DFT results

When trititanium tetranitride (Ti3N4) (Pnma) is calculated with PET-OMAD-S+D3(BJ) (machine-learned potential), the E_f is -1.61 eV per atom. When the (100) surface of PbTe3 (P4/nmm) (11.2 Å film) is calculated with optPBE-vdW, the calculated band gap Eg is 0.00 eV.